r²SCAN gives Zr12Co5Bi in Immm a zirconium 4d occupation number per atom of 3.1, a zirconium 4d band centre (filled states only, Fermi level at zero) of -1.85 eV, a cobalt 3d occupation number per atom of 7.8, a cobalt 3d band centre (filled states only, Fermi level at zero) of -2.19 eV, a bismuth 6s occupation number per atom of 1.6 and a bismuth 6s band centre (filled states only, Fermi level at zero) of -11.95 eV. r²SCAN predicts that hexagonal Zr6Hf2Mg in #187 has a hafnium 5d occupation number per atom of 3.0, a hafnium 5d band centre (filled states only, Fermi level at zero) of -1.69 eV, a zirconium 4d occupation number per atom of 3.1 and a zirconium 4d band centre (filled states only, Fermi level at zero) of -1.50 eV. r²SCAN gives orthorhombic Sn6Nb6Y in #71 a tin 5p occupation number per atom of 2.7 and a tin 5p band centre (filled states only, Fermi level at zero) of -2.76 eV. r²SCAN gives monoclinic VThO4Cl in #12 a thorium 6d occupation number per atom of 1.3, an occupied Th 6d band centre relative to the VBM of -3.09 eV, a thorium 5f occupation number per atom of 0.6, an occupied Th 5f band centre relative to the VBM of -2.05 eV, a vanadium 3d occupation number per atom of 2.9 and an occupied V 3d band centre relative to the VBM of -3.45 eV. r²SCAN predicts that V4Ge2C in Pbam has a vanadium 3d occupation number per atom of 4.0, a vanadium 3d band centre (filled states only, Fermi level at zero) of -2.08 eV, a germanium 4s occupation number per atom of 1.4, a germanium 4s band centre (filled states only, Fermi level at zero) of -9.40 eV, a germanium 4p occupation number per atom of 3.0 and a germanium 4p band centre (filled states only, Fermi level at zero) of -3.64 eV. r²SCAN predicts that hexagonal Sn2Rh3La in #191 has a tin 5s occupation number per atom of 1.3, a tin 5s band centre (filled states only, Fermi level at zero) of -8.28 eV, a tin 5p occupation number per atom of 2.6 and a tin 5p band centre (filled states only, Fermi level at zero) of -3.56 eV. r²SCAN predicts that orthorhombic Ru4Gd3Si12 in #64 has a gadolinium 5d occupation number per atom of 2.3, a gadolinium 5d band centre (filled states only, Fermi level at zero) of -3.71 eV, a gadolinium 4f occupation number per atom of 7.1, a gadolinium 4f band centre (filled states only, Fermi level at zero) of -5.43 eV, a ruthenium 4d occupation number per atom of 7.6 and a ruthenium 4d band centre (filled states only, Fermi level at zero) of -3.20 eV. r²SCAN gives monoclinic RhFrF4 in #15 a rhodium 4d occupation number per atom of 7.0, an occupied Rh 4d band centre relative to the VBM of -2.11 eV, a fluorine 2p occupation number per atom of 5.6 and an occupied F 2p band centre relative to the VBM of -4.32 eV. r²SCAN predicts that tetragonal In4PdMg5 in #123 has a palladium 4d occupation number per atom of 9.7, a palladium 4d band centre (filled states only, Fermi level at zero) of -3.33 eV, an indium 5s occupation number per atom of 1.4, an indium 5s band centre (filled states only, Fermi level at zero) of -5.48 eV, an indium 5p occupation number per atom of 2.8 and an indium 5p band centre (filled states only, Fermi level at zero) of -3.05 eV. r²SCAN gives orthorhombic Rh3HfSc2Ge3 in #38 a scandium 3d occupation number per atom of 1.8, a scandium 3d band centre (filled states only, Fermi level at zero) of -2.36 eV, a hafnium 5d occupation number per atom of 3.0, a hafnium 5d band centre (filled states only, Fermi level at zero) of -2.82 eV, a rhodium 4d occupation number per atom of 8.3 and a rhodium 4d band centre (filled states only, Fermi level at zero) of -2.98 eV. r2SCAN+rVV10 predicts that orthorhombic IrLa5Sb2 in #62 has a lanthanum 5d occupation number per atom of 2.2, a lanthanum 5d band centre (filled states only, Fermi level at zero) of -2.04 eV, a lanthanum 4f occupation number per atom of 0.2, a lanthanum 4f band centre (filled states only, Fermi level at zero) of -1.85 eV, an iridium 5d occupation number per atom of 7.9 and an iridium 5d band centre (filled states only, Fermi level at zero) of -2.88 eV. r2SCAN+rVV10 predicts that monoclinic Cu2FrBrCl2 in #11 has a copper 3d occupation number per atom of 9.9, an occupied Cu 3d band centre relative to the VBM of -1.07 eV, a bromine 4p occupation number per atom of 5.5, an occupied Br 4p band centre relative to the VBM of -4.14 eV, a chlorine 3p occupation number per atom of 5.7 and an occupied Cl 3p band centre relative to the VBM of -3.87 eV. r2SCAN+rVV10 predicts that triclinic PbH4S3O12 in #2 has a lead 6s occupation number per atom of 1.9, an occupied Pb 6s band centre relative to the VBM of -4.22 eV, a lead 6p occupation number per atom of 0.8, an occupied Pb 6p band centre relative to the VBM of -4.74 eV, a hydrogen 1s occupation number per atom of 0.4 and an occupied H 1s band centre relative to the VBM of -8.51 eV. r²SCAN gives trigonal RhHgNaF6 in #163 a mercury 5d occupation number per atom of 9.9, an occupied Hg 5d band centre relative to the VBM of -5.24 eV, a rhodium 4d occupation number per atom of 7.0, an occupied Rh 4d band centre relative to the VBM of -1.76 eV, a fluorine 2p occupation number per atom of 5.6 and an occupied F 2p band centre relative to the VBM of -4.20 eV. r²SCAN gives monoclinic RbBi2SeO3F5 in #14 a rubidium 4p occupation number per atom of 6.0, an occupied Rb 4p band centre relative to the VBM of -8.42 eV, a bismuth 6s occupation number per atom of 1.8, an occupied Bi 6s band centre relative to the VBM of -7.92 eV, a bismuth 6p occupation number per atom of 1.1 and an occupied Bi 6p band centre relative to the VBM of -4.40 eV. r2SCAN+rVV10 predicts that BaAlPbH in P3m1 has a barium 5p occupation number per atom of 6.0, an occupied Ba 5p band centre relative to the VBM of -13.69 eV, an aluminum 3p occupation number per atom of 2.2, an occupied Al 3p band centre relative to the VBM of -3.51 eV, a lead 6s occupation number per atom of 1.5 and an occupied Pb 6s band centre relative to the VBM of -8.64 eV. r²SCAN predicts that orthorhombic In3Au2Ca in #26 has a gold 5d occupation number per atom of 9.6, a gold 5d band centre (filled states only, Fermi level at zero) of -5.04 eV, an indium 5s occupation number per atom of 1.3, an indium 5s band centre (filled states only, Fermi level at zero) of -5.35 eV, an indium 5p occupation number per atom of 2.2 and an indium 5p band centre (filled states only, Fermi level at zero) of -3.28 eV. r2SCAN+U gives rhombohedral MoU3Cs2O12 in #166 a cesium 5p occupation number per atom of 6.0, an occupied Cs 5p band centre relative to the VBM of -8.14 eV, a uranium 6d occupation number per atom of 1.7, an occupied U 6d band centre relative to the VBM of -4.59 eV, a uranium 5f occupation number per atom of 2.4 and an occupied U 5f band centre relative to the VBM of -3.27 eV. r2SCAN+U predicts that infinite-layer NiNdO2 has a neodymium 5d occupation number per atom of 1.4, a neodymium 5d band centre (filled states only, Fermi level at zero) of -4.88 eV, a nickel 3d occupation number per atom of 8.6, a nickel 3d band centre (filled states only, Fermi level at zero) of -2.85 eV, an oxygen 2p occupation number per atom of 5.0 and an oxygen 2p band centre (filled states only, Fermi level at zero) of -5.14 eV. r2SCAN+rVV10 gives KCe2S6 in Immm a potassium 3p occupation number per atom of 6.0, a potassium 3p band centre (filled states only, Fermi level at zero) of -14.16 eV, a cerium 5d occupation number per atom of 2.0, a cerium 4f occupation number per atom of 1.1, a cerium 4f band centre (filled states only, Fermi level at zero) of -1.02 eV and a sulfur 3p occupation number per atom of 4.4. r²SCAN predicts that tetragonal Sc11Si10 in #139 has a scandium 3d occupation number per atom of 1.9, a scandium 3d band centre (filled states only, Fermi level at zero) of -2.00 eV, a silicon 3p occupation number per atom of 3.2 and a silicon 3p band centre (filled states only, Fermi level at zero) of -2.76 eV. r²SCAN predicts that tetragonal Au3Mg2 in #139 has a gold 5d occupation number per atom of 9.8 and a gold 5d band centre (filled states only, Fermi level at zero) of -4.80 eV. r2SCAN+U gives Fe3Am(BO3)4 in C2 an iron 3d occupation number per atom of 5.6, an occupied Fe 3d band centre relative to the VBM of -6.97 eV, an americium 6d occupation number per atom of 1.1, an occupied Am 6d band centre relative to the VBM of -4.73 eV, an americium 5f occupation number per atom of 6.2 and an occupied Am 5f band centre relative to the VBM of -0.51 eV. r2SCAN+rVV10 predicts that rhombohedral HfHTeBr in #160 has a tellurium 5p occupation number per atom of 4.3, an occupied Te 5p band centre relative to the VBM of -2.05 eV, a bromine 4p occupation number per atom of 5.2 and an occupied Br 4p band centre relative to the VBM of -4.41 eV.